Within r²SCAN+rVV10, Al2Au6Cu (Fmmm) is found to have a bulk modulus of 155 GPa.

B2 CdLa was studied in r2SCAN meta-GGA, where its bulk modulus equals 47 GPa.

MoZn15O16 (Cm) was studied in r2SCAN meta-GGA, where its bulk modulus equals 139 GPa.

Within r2SCAN meta-GGA, Rh3FeTi8 (P4/mmm) is found to have a bulk modulus of 142 GPa.

Within r2SCAN meta-GGA, TiY2N3 (P-3m1) is found to have a bulk modulus of 201 GPa.

Within r2SCAN meta-GGA, Ag4Y3Ca (P4/mmm) is found to have a bulk modulus of 63 GPa.

Within r²SCAN+rVV10, CuHf3O (Cmcm) is found to have a bulk modulus of 174 GPa.

Within r2SCAN meta-GGA, Co14Ni (P42/mnm) is found to have a bulk modulus of 215 GPa.

defect chalcopyrite cadmium gallium telluride (I-4) was studied in r²SCAN+rVV10, where its bulk modulus equals 33 GPa.

CuGeAsTe (Pmn21) was studied in r2SCAN meta-GGA, where its bulk modulus equals 63 GPa.

Within r²SCAN+rVV10, Na6CdCl8 (Fm-3m) is found to have a bulk modulus of 25 GPa.

GeMoO2 (R-3m) was studied in r²SCAN+rVV10, where its bulk modulus equals 157 GPa.

Within r²SCAN+rVV10, ScCuSrTe3 (Cmcm) is found to have a bulk modulus of 47 GPa.

Within r²SCAN+U, Y2NiF8 (C2/m) is found to have a bulk modulus of 97 GPa.

GaCoZr (P-62m) was studied in r²SCAN+rVV10, where its bulk modulus equals 149 GPa.

PtCuSn2 (P-3m1) was studied in r²SCAN+rVV10, where its bulk modulus equals 116 GPa.

PdCuO2 (Pmna) was studied in r2SCAN meta-GGA, where its bulk modulus equals 174 GPa.

IrNi3Sc2Si4 (P4mm) was studied in r2SCAN meta-GGA, where its bulk modulus equals 165 GPa.

MgGa2O4 (magnesium gallate) (P21/c) was studied in r2SCAN meta-GGA, where its bulk modulus equals 93 GPa. As measured, MgGa2O4 (spinel, Fd-3m) has a bulk modulus of 192 GPa (single crystal, 298 K, derived from measured elastic stiffnesses).

CdInAsS (Pca21) was studied in r²SCAN+rVV10, where its bulk modulus equals 60 GPa.

Within r2SCAN meta-GGA, In4NiTm (Cmcm) is found to have a bulk modulus of 80 GPa.

AlSr2SbO6 (Fm-3m) was studied in r2SCAN meta-GGA, where its bulk modulus equals 177 GPa.

Ni7Si16As (Fm-3m) was studied in r2SCAN meta-GGA, where its bulk modulus equals 144 GPa.

Within r2SCAN meta-GGA, GaCa3As3 (Pnma) is found to have a bulk modulus of 50 GPa.